Formula  Symmetry  Functional  Remark  Result
CrB₄O₆N  P6₃/m  r2SCAN+U  without scattering by spins  lattice thermal conductivity along the a axis at 300 K from the Boltzmann transport equation with r2SCAN+U 23.24 W/m·K; lattice thermal conductivity along the b axis at 300 K (BTE, r2SCAN+U) 23.24 W/m·K; r²SCAN+U Boltzmann transport lattice thermal conductivity κ_lat along [001] at 300 K 21.66 W/m·K; lattice thermal conductivity along the most conductive direction at 300 K (BTE, r2SCAN+U) 23.24 W/m·K; average κ_L at 300 K without isotope scattering (r2SCAN+U, phonon BTE) 23.18 W/m·K
Fe₈O₉  P-1  r2SCAN+U  without scattering by spins  lattice thermal conductivity along the a axis at 300 K from the Boltzmann transport equation with r2SCAN+U 3.96 W/m·K; lattice thermal conductivity along the b axis at 300 K (BTE, r2SCAN+U) 4.21 W/m·K; r²SCAN+U Boltzmann transport lattice thermal conductivity κ_lat along [001] at 300 K 4.03 W/m·K; lattice thermal conductivity along the most conductive direction at 300 K (BTE, r2SCAN+U) 4.42 W/m·K; average κ_L at 300 K without isotope scattering (r2SCAN+U, phonon BTE) 4.11 W/m·K
HfVO₃  Pna2₁  r2SCAN+U  without scattering by spins  lattice thermal conductivity along the a axis at 300 K from the Boltzmann transport equation with r2SCAN+U 11.22 W/m·K; lattice thermal conductivity along the b axis at 300 K (BTE, r2SCAN+U) 10.94 W/m·K; r²SCAN+U Boltzmann transport lattice thermal conductivity κ_lat along [001] at 300 K 9.02 W/m·K; lattice thermal conductivity along the most conductive direction at 300 K (BTE, r2SCAN+U) 11.22 W/m·K; average κ_L at 300 K without isotope scattering (r2SCAN+U, phonon BTE) 10.45 W/m·K
KFePtO₄  P2₁/m  r2SCAN+U  without scattering by spins  lattice thermal conductivity along the a axis at 300 K from the Boltzmann transport equation with r2SCAN+U 8.56 W/m·K; lattice thermal conductivity along the b axis at 300 K (BTE, r2SCAN+U) 15.61 W/m·K; r²SCAN+U Boltzmann transport lattice thermal conductivity κ_lat along [001] at 300 K 3.02 W/m·K; lattice thermal conductivity along the most conductive direction at 300 K (BTE, r2SCAN+U) 15.61 W/m·K; average κ_L at 300 K without isotope scattering (r2SCAN+U, phonon BTE) 8.98 W/m·K
CuBe2CoO4  R3m  r2SCAN+U  -  lattice thermal conductivity along the a axis at 300 K from the Boltzmann transport equation with r2SCAN+U 125.99 W/m·K; lattice thermal conductivity along the b axis at 300 K (BTE, r2SCAN+U) 125.99 W/m·K; r²SCAN+U Boltzmann transport lattice thermal conductivity κ_lat along [001] at 300 K 54.69 W/m·K; lattice thermal conductivity along the most conductive direction at 300 K (BTE, r2SCAN+U) 125.99 W/m·K; Λ_50 (r2SCAN+U phonon BTE, 300 K) 109.2 nm; average κ_L at 300 K without isotope scattering (r2SCAN+U, phonon BTE) 105.11 W/m·K
SrHfV₂O₈  P2₁/c  r2SCAN+U  -  lattice thermal conductivity along the a axis at 300 K from the Boltzmann transport equation with r2SCAN+U 2.09 W/m·K; lattice thermal conductivity along the b axis at 300 K (BTE, r2SCAN+U) 1.50 W/m·K; r²SCAN+U Boltzmann transport lattice thermal conductivity κ_lat along [001] at 300 K 2.23 W/m·K; lattice thermal conductivity along the most conductive direction at 300 K (BTE, r2SCAN+U) 2.40 W/m·K; Λ_50 (r2SCAN+U phonon BTE, 300 K) 9.3 nm; average κ_L at 300 K without isotope scattering (r2SCAN+U, phonon BTE) 1.94 W/m·K
MnAl₂O₄  Pnma  r2SCAN+U  without scattering by spins  lattice thermal conductivity along the a axis at 300 K from the Boltzmann transport equation with r2SCAN+U 9.75 W/m·K; lattice thermal conductivity along the b axis at 300 K (BTE, r2SCAN+U) 4.55 W/m·K; r²SCAN+U Boltzmann transport lattice thermal conductivity κ_lat along [001] at 300 K 9.45 W/m·K; lattice thermal conductivity along the most conductive direction at 300 K (BTE, r2SCAN+U) 9.75 W/m·K; average κ_L at 300 K without isotope scattering (r2SCAN+U, phonon BTE) 7.95 W/m·K
Y2Cu2O5  Pnma  r2SCAN+U  without scattering by spins  lattice thermal conductivity along the a axis at 300 K from the Boltzmann transport equation with r2SCAN+U 6.42 W/m·K; lattice thermal conductivity along the b axis at 300 K (BTE, r2SCAN+U) 6.54 W/m·K; r²SCAN+U Boltzmann transport lattice thermal conductivity κ_lat along [001] at 300 K 6.59 W/m·K; lattice thermal conductivity along the most conductive direction at 300 K (BTE, r2SCAN+U) 6.59 W/m·K; average κ_L at 300 K without isotope scattering (r2SCAN+U, phonon BTE) 6.55 W/m·K
YCrTeO6  P-31c  r2SCAN+U  without scattering by spins  lattice thermal conductivity along the a axis at 300 K from the Boltzmann transport equation with r2SCAN+U 14.13 W/m·K; lattice thermal conductivity along the b axis at 300 K (BTE, r2SCAN+U) 14.13 W/m·K; r²SCAN+U Boltzmann transport lattice thermal conductivity κ_lat along [001] at 300 K 9.53 W/m·K; lattice thermal conductivity along the most conductive direction at 300 K (BTE, r2SCAN+U) 14.13 W/m·K; average κ_L at 300 K without isotope scattering (r2SCAN+U, phonon BTE) 12.73 W/m·K
Mg₃VO₄  P2/c  r2SCAN+U  without scattering by spins  lattice thermal conductivity along the a axis at 300 K from the Boltzmann transport equation with r2SCAN+U 25.89 W/m·K; lattice thermal conductivity along the b axis at 300 K (BTE, r2SCAN+U) 20.84 W/m·K; r²SCAN+U Boltzmann transport lattice thermal conductivity κ_lat along [001] at 300 K 26.93 W/m·K; lattice thermal conductivity along the most conductive direction at 300 K (BTE, r2SCAN+U) 27.47 W/m·K; average κ_L at 300 K without isotope scattering (r2SCAN+U, phonon BTE) 25.26 W/m·K
LuTiO₃ perovskite  -  r2SCAN+U  without scattering by spins  lattice thermal conductivity along the a axis at 300 K from the Boltzmann transport equation with r2SCAN+U 5.06 W/m·K; lattice thermal conductivity along the b axis at 300 K (BTE, r2SCAN+U) 4.09 W/m·K; r²SCAN+U Boltzmann transport lattice thermal conductivity κ_lat along [001] at 300 K 4.32 W/m·K; lattice thermal conductivity along the most conductive direction at 300 K (BTE, r2SCAN+U) 5.06 W/m·K; average κ_L at 300 K without isotope scattering (r2SCAN+U, phonon BTE) 4.51 W/m·K
SrCu₁₀O₆  C2  r2SCAN+U  -  lattice thermal conductivity along the a axis at 300 K from the Boltzmann transport equation with r2SCAN+U 1.00 W/m·K; lattice thermal conductivity along the b axis at 300 K (BTE, r2SCAN+U) 1.20 W/m·K; r²SCAN+U Boltzmann transport lattice thermal conductivity κ_lat along [001] at 300 K 0.92 W/m·K; lattice thermal conductivity along the most conductive direction at 300 K (BTE, r2SCAN+U) 1.20 W/m·K; Λ_50 (r2SCAN+U phonon BTE, 300 K) 10.8 nm; average κ_L at 300 K without isotope scattering (r2SCAN+U, phonon BTE) 1.04 W/m·K
Mg₂FeGaAl₂O₈  C222₁  r2SCAN+U  without scattering by spins  lattice thermal conductivity along the a axis at 300 K from the Boltzmann transport equation with r2SCAN+U 31.67 W/m·K; lattice thermal conductivity along the b axis at 300 K (BTE, r2SCAN+U) 31.76 W/m·K; r²SCAN+U Boltzmann transport lattice thermal conductivity κ_lat along [001] at 300 K 33.14 W/m·K; lattice thermal conductivity along the most conductive direction at 300 K (BTE, r2SCAN+U) 33.14 W/m·K; average κ_L at 300 K without isotope scattering (r2SCAN+U, phonon BTE) 32.63 W/m·K
LaCrTeO₆  P-31c  r2SCAN+U  without scattering by spins  lattice thermal conductivity along the a axis at 300 K from the Boltzmann transport equation with r2SCAN+U 8.62 W/m·K; lattice thermal conductivity along the b axis at 300 K (BTE, r2SCAN+U) 8.62 W/m·K; r²SCAN+U Boltzmann transport lattice thermal conductivity κ_lat along [001] at 300 K 6.27 W/m·K; lattice thermal conductivity along the most conductive direction at 300 K (BTE, r2SCAN+U) 8.62 W/m·K; average κ_L at 300 K without isotope scattering (r2SCAN+U, phonon BTE) 7.89 W/m·K
NaAgCu₂O₄  P-1  r2SCAN+U  without scattering by spins  lattice thermal conductivity along the a axis at 300 K from the Boltzmann transport equation with r2SCAN+U 16.14 W/m·K; lattice thermal conductivity along the b axis at 300 K (BTE, r2SCAN+U) 7.76 W/m·K; r²SCAN+U Boltzmann transport lattice thermal conductivity κ_lat along [001] at 300 K 13.09 W/m·K; lattice thermal conductivity along the most conductive direction at 300 K (BTE, r2SCAN+U) 19.82 W/m·K; average κ_L at 300 K without isotope scattering (r2SCAN+U, phonon BTE) 12.32 W/m·K
columbite-type NiV₂O₆  -  r2SCAN+U  without scattering by spins  lattice thermal conductivity along the a axis at 300 K from the Boltzmann transport equation with r2SCAN+U 5.57 W/m·K; lattice thermal conductivity along the b axis at 300 K (BTE, r2SCAN+U) 4.91 W/m·K; r²SCAN+U Boltzmann transport lattice thermal conductivity κ_lat along [001] at 300 K 7.69 W/m·K; lattice thermal conductivity along the most conductive direction at 300 K (BTE, r2SCAN+U) 7.69 W/m·K; average κ_L at 300 K without isotope scattering (r2SCAN+U, phonon BTE) 6.12 W/m·K
BaCu3O4  Cmmm  r2SCAN+U  without scattering by spins  lattice thermal conductivity along the a axis at 300 K from the Boltzmann transport equation with r2SCAN+U 7.08 W/m·K; lattice thermal conductivity along the b axis at 300 K (BTE, r2SCAN+U) 6.74 W/m·K; r²SCAN+U Boltzmann transport lattice thermal conductivity κ_lat along [001] at 300 K 2.83 W/m·K; lattice thermal conductivity along the most conductive direction at 300 K (BTE, r2SCAN+U) 7.08 W/m·K; average κ_L at 300 K without isotope scattering (r2SCAN+U, phonon BTE) 5.58 W/m·K
AgCuO₂  P6₃/mmc  r2SCAN+U  without scattering by spins  lattice thermal conductivity along the a axis at 300 K from the Boltzmann transport equation with r2SCAN+U 33.45 W/m·K; lattice thermal conductivity along the b axis at 300 K (BTE, r2SCAN+U) 33.45 W/m·K; r²SCAN+U Boltzmann transport lattice thermal conductivity κ_lat along [001] at 300 K 38.25 W/m·K; lattice thermal conductivity along the most conductive direction at 300 K (BTE, r2SCAN+U) 38.25 W/m·K; average κ_L at 300 K without isotope scattering (r2SCAN+U, phonon BTE) 35.96 W/m·K
MoBO3  P6322  r2SCAN+U  without scattering by spins  lattice thermal conductivity along the a axis at 300 K from the Boltzmann transport equation with r2SCAN+U 26.94 W/m·K; lattice thermal conductivity along the b axis at 300 K (BTE, r2SCAN+U) 26.94 W/m·K; r²SCAN+U Boltzmann transport lattice thermal conductivity κ_lat along [001] at 300 K 29.80 W/m·K; lattice thermal conductivity along the most conductive direction at 300 K (BTE, r2SCAN+U) 29.80 W/m·K; average κ_L at 300 K without isotope scattering (r2SCAN+U, phonon BTE) 29.97 W/m·K
Cu₄O₃  I4₁/amd  r2SCAN+U  without scattering by spins  lattice thermal conductivity along the a axis at 300 K from the Boltzmann transport equation with r2SCAN+U 16.98 W/m·K; lattice thermal conductivity along the b axis at 300 K (BTE, r2SCAN+U) 16.98 W/m·K; r²SCAN+U Boltzmann transport lattice thermal conductivity κ_lat along [001] at 300 K 12.51 W/m·K; lattice thermal conductivity along the most conductive direction at 300 K (BTE, r2SCAN+U) 16.98 W/m·K; average κ_L at 300 K without isotope scattering (r2SCAN+U, phonon BTE) 15.98 W/m·K
WMoO4  Cmmm  r2SCAN+U  without scattering by spins  lattice thermal conductivity along the a axis at 300 K from the Boltzmann transport equation with r2SCAN+U 25.72 W/m·K; lattice thermal conductivity along the b axis at 300 K (BTE, r2SCAN+U) 27.41 W/m·K; r²SCAN+U Boltzmann transport lattice thermal conductivity κ_lat along [001] at 300 K 66.48 W/m·K; lattice thermal conductivity along the most conductive direction at 300 K (BTE, r2SCAN+U) 66.48 W/m·K; average κ_L at 300 K without isotope scattering (r2SCAN+U, phonon BTE) 41.15 W/m·K
KCuO₂  Immm  r2SCAN+U  -  lattice thermal conductivity along the a axis at 300 K from the Boltzmann transport equation with r2SCAN+U 2.12 W/m·K; lattice thermal conductivity along the b axis at 300 K (BTE, r2SCAN+U) 3.11 W/m·K; r²SCAN+U Boltzmann transport lattice thermal conductivity κ_lat along [001] at 300 K 12.48 W/m·K; lattice thermal conductivity along the most conductive direction at 300 K (BTE, r2SCAN+U) 12.48 W/m·K; Λ_50 (r2SCAN+U phonon BTE, 300 K) 7.6 nm; average κ_L at 300 K without isotope scattering (r2SCAN+U, phonon BTE) 5.97 W/m·K
CrTaO₄  P2/c  r2SCAN+U  without scattering by spins  lattice thermal conductivity along the a axis at 300 K from the Boltzmann transport equation with r2SCAN+U 15.45 W/m·K; lattice thermal conductivity along the b axis at 300 K (BTE, r2SCAN+U) 11.82 W/m·K; r²SCAN+U Boltzmann transport lattice thermal conductivity κ_lat along [001] at 300 K 19.35 W/m·K; lattice thermal conductivity along the most conductive direction at 300 K (BTE, r2SCAN+U) 19.36 W/m·K; average κ_L at 300 K without isotope scattering (r2SCAN+U, phonon BTE) 15.57 W/m·K
Cu₅V₂O₈  P2₁/c  r2SCAN+U  without scattering by spins  lattice thermal conductivity along the a axis at 300 K from the Boltzmann transport equation with r2SCAN+U 1.32 W/m·K; lattice thermal conductivity along the b axis at 300 K (BTE, r2SCAN+U) 1.78 W/m·K; r²SCAN+U Boltzmann transport lattice thermal conductivity κ_lat along [001] at 300 K 1.74 W/m·K; lattice thermal conductivity along the most conductive direction at 300 K (BTE, r2SCAN+U) 2.59 W/m·K; average κ_L at 300 K without isotope scattering (r2SCAN+U, phonon BTE) 1.83 W/m·K
Ca₅MnCl₁₂  C2/m  r2SCAN+U+rVV10  without scattering by spins  lattice thermal conductivity along the a axis at 300 K from the Boltzmann transport equation with r2SCAN+U 3.51 W/m·K; lattice thermal conductivity along the b axis at 300 K (BTE, r2SCAN+U) 3.48 W/m·K; r²SCAN+U Boltzmann transport lattice thermal conductivity κ_lat along [001] at 300 K 0.72 W/m·K; average κ_L at 300 K without isotope scattering (r2SCAN+U, phonon BTE) 2.55 W/m·K; lattice thermal conductivity along the most conductive direction at 300 K (BTE, r2SCAN+U) 3.51 W/m·K
Ag₂TiO₃  P6₃cm  r2SCAN+U  -  lattice thermal conductivity along the a axis at 300 K from the Boltzmann transport equation with r2SCAN+U 1.91 W/m·K; lattice thermal conductivity along the b axis at 300 K (BTE, r2SCAN+U) 1.91 W/m·K; r²SCAN+U Boltzmann transport lattice thermal conductivity κ_lat along [001] at 300 K 2.04 W/m·K; lattice thermal conductivity along the most conductive direction at 300 K (BTE, r2SCAN+U) 2.04 W/m·K; Λ_50 (r2SCAN+U phonon BTE, 300 K) 3.2 nm; average κ_L at 300 K without isotope scattering (r2SCAN+U, phonon BTE) 1.96 W/m·K
BaCuO2(O2)  P-1  r2SCAN+U  without scattering by spins  lattice thermal conductivity along the a axis at 300 K from the Boltzmann transport equation with r2SCAN+U 2.57 W/m·K; lattice thermal conductivity along the b axis at 300 K (BTE, r2SCAN+U) 2.76 W/m·K; r²SCAN+U Boltzmann transport lattice thermal conductivity κ_lat along [001] at 300 K 2.38 W/m·K; lattice thermal conductivity along the most conductive direction at 300 K (BTE, r2SCAN+U) 3.28 W/m·K; average κ_L at 300 K without isotope scattering (r2SCAN+U, phonon BTE) 2.66 W/m·K
Mg₄VO₅  C2/m  r2SCAN+U  without scattering by spins  lattice thermal conductivity along the a axis at 300 K from the Boltzmann transport equation with r2SCAN+U 27.56 W/m·K; r²SCAN+U Boltzmann transport lattice thermal conductivity κ_lat along [001] at 300 K 25.74 W/m·K; average κ_L at 300 K without isotope scattering (r2SCAN+U, phonon BTE) 30.31 W/m·K
MnSnGeO6  Pna21  r2SCAN+U  without scattering by spins  lattice thermal conductivity along the a axis at 300 K from the Boltzmann transport equation with r2SCAN+U 16.94 W/m·K; lattice thermal conductivity along the b axis at 300 K (BTE, r2SCAN+U) 15.21 W/m·K; r²SCAN+U Boltzmann transport lattice thermal conductivity κ_lat along [001] at 300 K 15.46 W/m·K; lattice thermal conductivity along the most conductive direction at 300 K (BTE, r2SCAN+U) 16.94 W/m·K; average κ_L at 300 K without isotope scattering (r2SCAN+U, phonon BTE) 16.29 W/m·K
CaCo3O(PO4)3  P21/m  r2SCAN+U  without scattering by spins  lattice thermal conductivity along the a axis at 300 K from the Boltzmann transport equation with r2SCAN+U 1.48 W/m·K; lattice thermal conductivity along the b axis at 300 K (BTE, r2SCAN+U) 2.64 W/m·K; r²SCAN+U Boltzmann transport lattice thermal conductivity κ_lat along [001] at 300 K 1.75 W/m·K; lattice thermal conductivity along the most conductive direction at 300 K (BTE, r2SCAN+U) 2.64 W/m·K; average κ_L at 300 K without isotope scattering (r2SCAN+U, phonon BTE) 1.96 W/m·K
LiCuO₂  C2/m  r2SCAN+U  -  lattice thermal conductivity along the a axis at 300 K from the Boltzmann transport equation with r2SCAN+U 6.16 W/m·K; lattice thermal conductivity along the b axis at 300 K (BTE, r2SCAN+U) 33.15 W/m·K; r²SCAN+U Boltzmann transport lattice thermal conductivity κ_lat along [001] at 300 K 6.17 W/m·K; lattice thermal conductivity along the most conductive direction at 300 K (BTE, r2SCAN+U) 33.15 W/m·K; Λ_50 (r2SCAN+U phonon BTE, 300 K) 15.9 nm; average κ_L at 300 K without isotope scattering (r2SCAN+U, phonon BTE) 15.70 W/m·K